{"formula": "In5SnSb3Te", "sg": "P1", "case": "hole carriers", "xc": "r²SCAN + spin-orbit coupling", "remark": "The undoped crystal's own electrons and holes change the coefficient by 10 μV/K or more up to 10¹⁹ per cm³ at 300 K, up to 10¹⁹ at 600 K and up to 10²⁰ at 900 K, and the second set's often at heavier doping and lower temperature too. Those values, of which some even have their sign reversed, hang on the gap, and on giving electrons and holes the same relaxation time. r2SCAN usually makes a gap too narrow. HSE06 gives these bands a gap of 0.12 eV", "absolute Seebeck coefficient S(T = 900 K) at doping level N = 1e+18 cm⁻³ [μV/K]": -62, "absolute Seebeck coefficient S(T = 900 K) at doping level N = 1e+19 cm⁻³ [μV/K]": 49, "absolute Seebeck coefficient S(T = 900 K) at doping level N = 1e+20 cm⁻³ [μV/K]": 189, "absolute Seebeck coefficient S(T = 900 K) at doping level N = 1e+21 cm⁻³ [μV/K]": 76}
{"formula": "Cu2MgSiSe2S2", "sg": "C2", "xc": "r2SCAN", "remark": "signs depend on the cell's orientation", "frequency-doubling coefficient d23 [pm/V]": 3.91, "frequency-doubling coefficient d14 [pm/V]": 3.74, "frequency-doubling coefficient d16 [pm/V]": -3.02, "frequency-doubling coefficient d22 [pm/V]": 1.23}
{"formula": "Ca2Ru2O7", "sg": "Ima2", "xc": "r²SCAN and HSE06", "highest electromechanical coupling k² in the thickness-shear mode [%]": 0.4, "maximum effective transverse piezoelectric coefficient e31,f [C m⁻²]": 0.21, "maximum harvesting FOM (e31,f)²/(ε_0ε_r) [GPa]": 0.16}
{"formula": "KHSeO3", "sg": "P-1", "xc": "r2SCAN", "vibrational Helmholtz free energy at 50 K [meV atom⁻¹]": 98, "vibrational Helmholtz free energy at 100 K [meV atom⁻¹]": 95, "vibrational Helmholtz free energy at 200 K [meV atom⁻¹]": 82, "vibrational Helmholtz free energy at 298 K [meV atom⁻¹]": 61, "vibrational Helmholtz free energy at 600 K [meV atom⁻¹]": -36, "vibrational Helmholtz free energy at 1000 K [meV atom⁻¹]": -215}
{"formula": "ferropseudobrookite (FeTi2O5)", "xc": "r²SCAN+U", "root-mean-square displacement of iron atoms along a at 298 K [Å]": 0.084, "√⟨u_b²⟩ of Fe at 298 K [Å]": 0.071, "square root of the c-axis mean-square displacement (MSD) of Fe at 298 K [Å]": 0.074, "root-mean-square displacement of titanium atoms along a at 298 K [Å]": 0.064, "√⟨u_b²⟩ of Ti at 298 K [Å]": 0.067, "square root of the c-axis mean-square displacement (MSD) of Ti at 298 K [Å]": 0.070}
{"formula": "MgGa2SiN4", "sg": "I-42m", "case": "at 300 K", "xc": "r2SCAN", "phonon frequency below which 50% of the heat is carried [cm^-1]": 104, "phonon frequency below which 90% of the heat is carried [cm^-1]": 193}
{"formula": "GdOCl", "sg": "P4/nmm", "case": "T/K = 300", "xc": "r2SCAN", "lattice thermal conductivity along the a axis within a single 100 nm grain [W/m·K]": 6.0, "b-axis lattice thermal conductivity of a single 100 nm grain [W/m·K]": 6.0, "κL along c in a single 100 nm grain [W/m·K]": 1.2}
{"formula": "MgZrN2 (magnesium zirconium nitride)", "sg": "I41/amd", "case": "T/K = 300", "xc": "r2SCAN", "κL [W/m·K]": 12, "lattice thermal conductivity without isotope scattering [W/m·K]": 12, "lattice thermal conductivity of a polycrystal with 100 nm grains [W/m·K]": 6.3, "thermal diffusivity of the lattice [mm²/s]": 4.4, "isochoric volumetric heat capacity [MJ/(m³ K)]": 2.77, "anharmonic phonon linewidth as a percentage of phonon frequency (weighted by heat capacity)": 1.8}